First-principles data

DFT (r2SCAN) predicts that Au<sub>4</sub>Pd<sub>2</sub>V<sub>5</sub> (I4/mmm) has an E<sub>f</sub> of -0.13 eV atom⁻¹.
DFT (r2SCAN) gives FeIr (Pm-3m) a shear modulus of 96 GPa and a Young's modulus E of 255 GPa.